compound; space group; case; theory; result
Ba9Hf7O21(OH)4; P1, #1; -; HSE; calculated band gap 5.11 eV
Li2Co2(SO4)3; C2; element: Li; r²SCAN+U; "mean binding energy of the Li 4.99 eV per atom; mean voltage for removing all the Li 4.99 V; swelling with the Li, against the emptied crystal 10.1 %; energy above rivals with all the Li removed 47 meV per atom; mean voltage of taking out all its Li 4.99 V"
BaCaSi; Pnma, #62; -; HSE; calculated least direct gap 0.67 eV
Cs2KAs; P6_3/mmc, #194; -; r²SCAN+rVV10; volume 42.8 Å³ per atom